Computed values

With r²SCAN, we obtain for Cs2Nb3O5F7 (space group C2/c) a cesium electric field gradient (V_zz) of 6.56 ×10²¹ V/m², an electric field gradient asymmetry η at the cesium nucleus of 0.72, a magnitude of e²qQ/h at the Cs site of 0.544 MHz and a max. NQR freq. (Cs) of 0.110 MHz.

Calculations on MgRuTeO6 (space group P4_2nm, no. 102) with r²SCAN yield a Ru 4d orbital occupancy per atom of 5.8, a normalized first moment of the occupied Ru 4d projected density of states about the VBM of -3.29 eV, a Te 5s orbital occupancy per atom of 0.8, a normalized first moment of the occupied Te 5s projected density of states about the VBM of -10.69 eV, a Te 5p orbital occupancy per atom of 1.3 and a normalized first moment of the occupied Te 5p projected density of states about the VBM of -6.74 eV.

With r²SCAN, we obtain for V2Ni3 (space group Cmcm, no. 63) a vanadium electric field gradient (V_zz) of 0.41 ×10²¹ V/m², an electric field gradient asymmetry η at the vanadium nucleus of 0.27, a magnitude of e²qQ/h at the V site of 0.513 MHz and a max. NQR freq. (V) of 0.109 MHz.

Calculations on Ca2Ni3CuAs4 (space group P-4m2, no. 115) with r²SCAN yield an interband ε_2 at 0.5 eV of 67, an interband ε_2 at 0.75 eV of 50, an interband ε_2 at 1 eV of 37, an interband ε_2 at 1.25 eV of 21, an interband ε_2 at 1.5 eV of 13 and an interband ε_2 at 2 eV of 6.9.

With r2SCAN shifted to the HSE06 gap, we obtain for KNdPdO3 (space group C2/m, no. 12) a n(0) of 2.15, an electronic part of the relative permittivity (ε_el) of 4.61, a refractive index at 589 nm of 2.25, a static electronic birefringence of 0.288, a birefringence Δn at 589 nm of 0.381 and a lowest photon energy with direct absorption coefficient α_dir ≥ 1 μm⁻¹ of 2.97 eV.

With r2SCAN shifted to the HSE06 gap + SOC, we obtain for Zn2PAt (space group I-42d) an ordinary index n_o at 589 nm (E ⊥ c) of 3.10 and a real part of the refractive index for E ∥ c at 589 nm of 2.99.

With r²SCAN, we obtain for CaZrWO6 (space group P-31c) a calculated minimum direct energy gap of 3.97 eV and a calculated E_g (with SOC) of 3.84 eV.

With r²SCAN, we obtain for YBi2TaO7 (space group Imma, no. 74) a distance between the nearest tantalum and oxygen atoms of 1.93 Å, a distance between the nearest yttrium and oxygen atoms of 2.24 Å and a distance between the nearest bismuth and oxygen atoms of 2.30 Å.

Calculations on Y2In3Sn (space group Pmm2, no. 25) with r²SCAN yield a plasma frequency of 3.95 eV, a root mean square (RMS) electron velocity on the Fermi surface of 6.54 ×10⁵ m/s, a resistivity–mean free path product (ρλ) of 22.3 ×10⁻¹⁶ Ω m², a lowest Drude plasma frequency of 3.18 eV, an ω_p,max of 5.06 eV and a ρλ product along the best axis of 13.9 ×10⁻¹⁶ Ω m².

With r²SCAN, we obtain for BaAu11 (space group I4_1/amd, no. 141) an average volume per atom of 20 Å³ per atom.

Calculations on KCaBiCl6 (space group P-31c) with r2SCAN+rVV10 yield a potassium electric field gradient (V_zz) of 0.17 ×10²¹ V/m², an electric field gradient asymmetry η at the potassium nucleus of 0.00, a magnitude of e²qQ/h at the K site of 0.248 MHz, a max. NQR freq. (K) of 0.124 MHz, a calcium electric field gradient (V_zz) of 0.45 ×10²¹ V/m² and an electric field gradient asymmetry η at the calcium nucleus of 0.00.

With r2SCAN+rVV10, we obtain for LiTl2RhCl6 (space group P-3m1) an average volume per atom of 24 Å³ per atom.

With r²SCAN, we obtain for CaAg5Ga2 (space group Immm, no. 71) a Ca 3d PDOS at E_F (states/eV/Ca atom) of 0.43, an Ag 4d PDOS at E_F (states/eV/Ag atom) of 0.065, a Ga 4s PDOS at E_F (states/eV/Ga atom) of 0.057 and a Ga 4p PDOS at E_F (states/eV/Ga atom) of 0.66.

With r²SCAN, we obtain for HfTiAg (space group P4/nmm, no. 129) a bulk elastic modulus of 119 GPa.

Calculations on Y4RuIr2 (space group R-3m, no. 166) with r²SCAN yield a mean Bader basin volume V_Bader of Y of 15.8 Å^3, a mean Bader basin volume V_Bader of Ru of 23.8 Å^3 and a mean Bader basin volume V_Bader of Ir of 34.5 Å^3.

Calculations on CaLaMg2Au4 (space group P4/mmm, no. 123) with r²SCAN yield a distance between the nearest calcium and gold atoms of 3.00 Å, a distance between the nearest magnesium and gold atoms of 3.00 Å and a distance between the nearest lanthanum and gold atoms of 3.11 Å.

Calculations on Rb2NaMgCl5 (space group Cmc2_1, no. 36) with r2SCAN+rVV10 yield an a-axis hole effective mass of 1.4 m_0.

Calculations on Sr3Ir2Ge4 (space group C2/m, no. 12) with r²SCAN yield a ρλ product along the least favorable axis of 123 ×10⁻¹⁶ Ω m².

Calculations on TiWAs4 (space group Cm) with r²SCAN yield an As 4p orbital occupancy per atom of 3.5 and a centre of gravity of the occupied As 4p states with respect to the Fermi energy of -3.73 eV.

With r²SCAN, we obtain for CoPd4Pt5 (space group P4/mmm, no. 123) an unscreened plasma energy of the conduction electrons of 6.36 eV, a minimum unscreened plasma energy over polarizations of 4.97 eV, a −ε′/ε″ (633 nm) of 0.98, a solar absorptivity of the opaque material of 23 %, a T_vis of a 10 nm film of 19 % and a hyperbolic bandwidth of 0.00 eV.

Calculations on Zr5Ta (space group Cm) with r²SCAN yield an avg. Bader charge (Zr) of 0.30 e and an avg. Bader charge (Ta) of -1.48 e.

Calculations on Y2MgRh2 (space group Immm, no. 71) with r²SCAN yield an avg. Im ε_inter for λ from 800 to 2500 nm of 29.

With r²SCAN, we obtain for PdCu14Ge (space group Amm2) a plasma frequency of 5.60 eV, a root mean square (RMS) electron velocity on the Fermi surface of 6.69 ×10⁵ m/s, a resistivity–mean free path product (ρλ) of 11.2 ×10⁻¹⁶ Ω m², a lowest Drude plasma frequency of 5.58 eV, an ω_p,max of 5.64 eV and a ρλ product along the best axis of 11.0 ×10⁻¹⁶ Ω m².

Calculations on CaPO3F·2H2O (space group P-1) with HSE yield a calculated minimum direct energy gap of 7.27 eV and a calculated E_g (with SOC) of 7.20 eV.